Simulation summary

| Formula | Symmetry | System | Method | Remark | Result |
|---|---|---|---|---|---|
| Ga$_2$S$_2$Se | R$\bar{3}$m | - | DFT-LDA | - | electronic DOS in a window of about ±0.2 eV centered on the Fermi energy 0.224 states/eV per atom |
| B20 PtAl | P213 | - | r2SCAN meta-GGA | - | electronic DOS in a window of about ±0.2 eV centered on the Fermi energy 0.199 states/eV per atom; Voigt–Reuss–Hill shear modulus 83.35 GPa; Young's modulus (Voigt–Reuss–Hill average) 220.1 GPa; elastic stiffness constant C$_{11}$ 321.5 GPa; elastic stiffness constant C$_{12}$ 145.2 GPa; elastic stiffness constant C$_{44}$ 80.27 GPa |
| ZrCsI$_3$ | P6$_3$/mmc | - | r2SCAN meta-GGA | - | electronic DOS in a window of about ±0.2 eV centered on the Fermi energy 0.592 states/eV per atom |
| 2H-NbSe2 | P63/mmc | -1% uniaxial strain along [11-20] | HSE06+D3(BJ) | - | electronic DOS in a window of about ±0.2 eV centered on the Fermi energy 0.720 states/eV per atom; strain energy E$_s$ 0.801 meV atom⁻¹; tension-positive uniaxial stress -1.414 GPa |
| In$_2$CoFe$_4$ | R$\bar{3}$m | - | WC | - | electronic DOS in a window of about ±0.2 eV centered on the Fermi energy 0.649 states/eV per atom; spin polarization ratio near the Fermi energy -16.94 %; maximum local spin moment 2.389 μB |
| CoPt4Ni3 | I4/mmm | - | TASK | - | electronic DOS in a window of about ±0.2 eV centered on the Fermi energy 1.065 states/eV per atom; spin polarization ratio near the Fermi energy -70.59 %; maximum local spin moment 2.297 μB |
| Ni3Cu5 | P4mm | - | PBEsol+SOC | - | electronic DOS in a window of about ±0.2 eV centered on the Fermi energy 0.921 states/eV per atom |
| Pd2Si | P-62m | +2% biaxial strain in the (10-10) plane, other dimensions held | rev-vdW-DF2 | - | electronic DOS in a window of about ±0.2 eV centered on the Fermi energy 0.226 states/eV per atom |
| Cu$_6$HfSb | P4/mmm | - | r2SCAN meta-GGA | - | electronic DOS in a window of about ±0.2 eV centered on the Fermi energy 0.326 states/eV per atom |
| NiFePd$_2$Co$_6$ | Amm2 | - | GGA-PBEsol | - | electronic DOS in a window of about ±0.2 eV centered on the Fermi energy 0.868 states/eV per atom; spin polarization ratio near the Fermi energy -63.89 %; maximum local spin moment 2.751 μB |
| WMo5N3 | P3m1 | +1% biaxial strain in the (0001) plane | OFR2 | - | electronic DOS in a window of about ±0.2 eV centered on the Fermi energy 0.570 states/eV per atom |
| Ru$_8$W | I4/mmm | - | HSE12s | - | electronic DOS in a window of about ±0.2 eV centered on the Fermi energy 0.861 states/eV per atom |
| AlIn$_2$P$_3$ | C2/m | (001) in-plane biaxial strain of +2.25%, no out-of-plane cell relaxation | WC | - | electronic DOS in a window of about ±0.2 eV centered on the Fermi energy 0.325 states/eV per atom; mean in-plane stress (negative in compression) 3.591 GPa |
| Sn$_2$CdS$_3$ | I4/mmm | - | DFT-LDA | - | electronic DOS in a window of about ±0.2 eV centered on the Fermi energy 0.058 states/eV per atom |
| Al$_3$Ir$_2$RuSc$_3$ | P$\bar{6}$2m | same cell size and shape as Sc$_3$RuIr$_2$Ga$_3$ | MS-PBEl | doubtful | electronic DOS in a window of about ±0.2 eV centered on the Fermi energy 0.749 states/eV per atom |
| platinum dibismuthide | C2/m | - | GGA-PBEsol | - | electronic DOS in a window of about ±0.2 eV centered on the Fermi energy 0.359 states/eV per atom; Voigt–Reuss–Hill shear modulus 23.27 GPa; Young's modulus (Voigt–Reuss–Hill average) 62.73 GPa; Poisson's ratio (Voigt–Reuss–Hill average) 0.348; polycrystalline longitudinal sound velocity 2.721 km s⁻¹; aggregate shear-wave velocity V$_S$ 1.313 km s⁻¹ |
| Zr2Zn3Al3 | Pmmm | -1.5% biaxial strain in the (100) plane | GAM | - | electronic DOS in a window of about ±0.2 eV centered on the Fermi energy 0.311 states/eV per atom; strain energy E$_s$ 5.925 meV atom⁻¹; mean in-plane stress (negative in compression) -3.609 GPa |
| AuAl8 | I4/mmm | +1.5% biaxial strain in the (100) plane | GGA-PBEsol | - | electronic DOS in a window of about ±0.2 eV centered on the Fermi energy 0.339 states/eV per atom; strain energy E$_s$ 3.838 meV atom⁻¹; mean in-plane stress (negative in compression) 2.407 GPa |
| Ga$_2$Co$_4$FeMn | P4/mmm | - | HISS | - | electronic DOS in a window of about ±0.2 eV centered on the Fermi energy 0.421 states/eV per atom; spin polarization ratio near the Fermi energy -46.19 %; maximum local spin moment 3.759 μB |
| Sn$_2$AuSr | Cmcm | -1% [100] uniaxial strain | vdW-DF-cx | - | electronic DOS in a window of about ±0.2 eV centered on the Fermi energy 0.356 states/eV per atom |
| MnNi6Zn | P-6m2 | -1.2% uniaxial strain along [1-100] | GGA-PBEsol | - | electronic DOS in a window of about ±0.2 eV centered on the Fermi energy 1.060 states/eV per atom; spin polarization ratio near the Fermi energy -29.89 %; maximum local spin moment 3.016 μB; tension-positive uniaxial stress -2.873 GPa |
| ZnNi$_8$ | I4/mmm | - | GGA-PBEsol | - | electronic DOS in a window of about ±0.2 eV centered on the Fermi energy 1.553 states/eV per atom; spin polarization ratio near the Fermi energy -69.19 %; maximum local spin moment 0.509 μB |
| ordered Pd$_4$Te$_{0.5}$Se$_{0.5}$ | C2 | -1% (001) biaxial strain | r2SCAN meta-GGA | - | electronic DOS in a window of about ±0.2 eV centered on the Fermi energy 0.652 states/eV per atom; strain energy E$_s$ 0.508 meV atom⁻¹; mean in-plane stress (negative in compression) -0.588 GPa |
| PtAuSb2 | P-3m1 | - | rMS-RPBEl | - | electronic DOS in a window of about ±0.2 eV centered on the Fermi energy 0.434 states/eV per atom; average Fermi velocity 6.756 10⁵ m/s |
| Bi$_2$CoLa$_4$ | I4/mmm | - | HSE06 hybrid DFT | - | electronic DOS in a window of about ±0.2 eV centered on the Fermi energy 0.647 states/eV per atom |
| barium digermanide | P6/mmm | same cell size and shape as BaSi$_2$ | GGA-PBEsol | - | electronic DOS in a window of about ±0.2 eV centered on the Fermi energy 0.553 states/eV per atom; average Fermi velocity 5.753 10⁵ m/s |
| AgAu$_5$Sb | P4/mmm | -4.5% (100) biaxial strain | r2SCAN meta-GGA | - | electronic DOS in a window of about ±0.2 eV centered on the Fermi energy 0.344 states/eV per atom; mean in-plane stress (negative in compression) -4.959 GPa |
| ordered In$_{0.5}$Al$_{1.5}$SeTe$_2$ | Imm2 | same cell size and shape as InSb$_3$Se$_2$Te$_4$ | r2SCAN meta-GGA | doubtful: a control may not isolate what it is meant to, or may not be quite as described | electronic DOS in a window of about ±0.2 eV centered on the Fermi energy 0.457 states/eV per atom |
| rock-salt gallium monotelluride | Fm$\bar{3}$m | - | LAK | - | electronic DOS in a window of about ±0.2 eV centered on the Fermi energy 0.419 states/eV per atom; average Fermi velocity 10.89 10⁵ m/s |
| Al$_8$Ir | I4/mmm | P = 5 GPa | LAK | - | electronic DOS in a window of about ±0.2 eV centered on the Fermi energy 0.394 states/eV per atom |
| MgNi5Sn | P4/mmm | - | r2SCAN meta-GGA | - | electronic DOS in a window of about ±0.2 eV centered on the Fermi energy 1.050 states/eV per atom |
| Sn$_3$Mg$_4$ | Immm | - | DFT-LDA | - | electronic DOS in a window of about ±0.2 eV centered on the Fermi energy 0.372 states/eV per atom |